First-principles data

According to transition-state theory on r²SCAN+rVV10, the reaction O-H* + GeH4 → O-GeH3* + H2 on amorphous HfO2 with 6.7 OH per nm² (1.19 nm² cell, gas at 10 Pa) (remark: not checked against measurements; one patch of a glass that a learned potential made) has a log10 A (s⁻¹) for desorption of the gaseous product at 250 °C of 12.8 and a log10 k<sub>des</sub> (k<sub>des</sub> in s⁻¹) for the gaseous product at 250 °C of 12.9.
At the transition-state theory on r²SCAN+rVV10 level, the reaction O-H* + SiH4 → O-SiH3* + H2 on a-SiO<sub>2</sub> (4.1 OH/nm²) (A = 1.45 nm², P = 10 Pa) (remark: not checked against measurements; one patch of a glass that a learned potential made; the slab has a lower form) shows a log10 A (s⁻¹) for desorption of the gaseous product at 250 °C of 11.8 and a log10 k<sub>des</sub> (k<sub>des</sub> in s⁻¹) for the gaseous product at 250 °C of 12.4.
According to transition-state theory on r²SCAN+rVV10, the reaction Si-H* + BuPO3H2 → Si-O2P(OH)Bu* + H2 (BuPO3H2 = butylphosphonic acid) on Si(100)-2×1:H, with a single H on every dimer atom (A = 1.18 nm², P = 10 Pa) (remark: not checked against measurements) has a log10 A (s⁻¹) for desorption of the gaseous product at 250 °C of 12.3 and a log10 k<sub>des</sub> (k<sub>des</sub> in s⁻¹) for the gaseous product at 250 °C of 12.7.